Simulation summary

## clean β-Si3N4(10-10) surface, C atom (in CH3; bonded to 3 H, and to Si of the surface; one of 2 alike) of reacted InMe3 (split into CH3In (on N) and 2 × CH3 (on Si)), coverage 0.76 × 10¹⁴ cm⁻²
HSE06 ΔSCF on r²SCAN+rVV10 geometries results
remark: its lab check passed, but had no case like this; other products may be lower
C 1s binding energy (referenced to the vacuum level of the adsorbate-free surface, calibrated to one measured line): 290.39 eV

## fluorinated m-ZrO2(-111), F areal density 18.0 × 10¹⁴ cm⁻², reaction Zr* + 4 F* + 2 CH3CN(g) → Zr vacancy + ZrF4(CH3CN)2(g) at a top Zr atom (originally bonded to 6 F; already out on the surface, 6.4 Å from its lattice site), on a reconstructed surface, cell area 1.33 nm²
rev-vdW-DF2//r²SCAN+rVV10 results
remark: not checked against measurements; the surface has many rebuilt forms, and lower ones may exist; the surface is metastable, as it has a lower form
overall reaction energy per atom removed: 0.89 eV

## pristine Co(0001), band of the Co-S stretch of S bonded to C and three Co (mixed with the skeletal bend at S bonded to C and three Co; skeletal bend at Co bonded to 9 Co and S; the higher in wavenumber of 2 such; one mode per cell) at the reacting site after the step EtSH → SEt* + H* (EtSH dissociates at a bond to H), 0.8 nm² surface cell
rev-vdW-DF2 results
remark: not checked against measurements; the product may have lower forms
infrared intensity per cell for polarization perpendicular to the surface: 0.0 km/mol

## AlAs8Ga7 (F-43m), Mg_{i} center, chemically ordered alloy
r²SCAN with HSE06 band edges results
remark: a further charge may be stable; a lower state may be missing
most positive thermodynamically stable charge state: 2 e
lowest stable net charge: 0.00 e

## one Re adatom on adsorbate-free wurtzite ZnO(10-10), unreacted adsorbed state
DFT (PBEsol) results
remark: the same calculation in r2SCAN+rVV10 missed its lab check; rests on an intact structure that is metastable against reacting with the surface
energy released on adsorbing a free atom from vacuum (positive if exothermic): 2.06 eV

## diamond cubic silicon, (Au_{Si}–Ge_{Si}) defect complex, charge 0, spin 3/2, about C3v symmetry, nucleus: Si with 4 Si at 2.36 Å, 5.94 Å from the atom with the most spin, mean of 6 alike
PBEsol on HSE06 geometries results
remark: the ground state is unsure
atomic spin population (Voronoi partitioning): 0.034 electrons

## Ge(111) surface with each topmost Ge atom bonded to one H atom, etch step (*Ge)GeCl3 + H2O(g) → *GeH + GeCl3(OH)(g) (H2O breaking the last Ge-Ge back bond), cell area 1.25 nm²
transition-state theory on RPBE//r²SCAN+rVV10 results
remark: r2SCAN+rVV10 missed its lab check on barriers
base-10 logarithm of the reaction rate in s⁻¹ per unoccupied site, starting from the gaseous reactant at 1 Torr and 25 °C: -31.6
base-10 logarithm of the reaction rate in s⁻¹ per unoccupied site, starting from the gaseous reactant at 1 Torr and 250 °C: -17.1
base-10 logarithm of the reaction rate in s⁻¹ per unoccupied site, starting from the gaseous reactant at 1 Torr and 600 °C: -9.2

## amorphous oxide of Ga and Zn in the atomic ratio 1:1, O atom (bonded to 1 Ga and 3 Zn; 2.65 Å from the defect) at an O vacancy (charge +2; the missing O was bonded to 1 Ga and 3 Zn; nearest metals Ga at 2.2 Å, Zn at 2.7 Å, Zn at 2.8 Å, Zn at 2.8 Å and Zn at 3.1 Å)
HSE06 on r²SCAN geometries results
remark: such values missed their lab check; a learned potential made the glass; includes a lasting rearrangement of the glass
C_Q (e²qQ/h) of ¹⁷O: -3.12 MHz